Computed values

substitutional Ag on the Ni site in amorphous Ni$_{50}$Ta$_{50}$ (mean over sites) was studied in PBEsol on r2SCAN geometries (remark: not checked against measurements; a learned potential made the glass; only 2 sites gave a value; sites were chosen for an easy hop of the host's atom), where its solute–vacancy binding energy for an adjacent Ni vacancy (positive = attraction) equals 0.22 eV and its vacancy exchange barrier with a neighboring Ni vacancy equals 1.45 eV.